First-principles data

1. GeC11 [P-6m2]: GFN1-xTB (tight binding) N(E) within ~0.4 eV of E_F 0.074 states/eV per atom
2. AgSbOSe [P3m1, No. 156]: GGA-PBEsol N(E) within ~0.4 eV of E_F 0.349 states/eV per atom
3. tungsten disulphide (WS2) [Pa-3, No. 205], external pressure of 0.5 GPa: DFT-LDA N(E) within ~0.4 eV of E_F 1.024 states/eV per atom
4. Y5Sb3 [P63/mcm, No. 193], +1% [1-100] uniaxial strain: GGA-PBEsol N(E) within ~0.4 eV of E_F 0.767 states/eV per atom, energy difference ΔE with respect to the unstrained lattice 0.914 meV atom⁻¹, uniaxial stress (tension positive) 1.102 GPa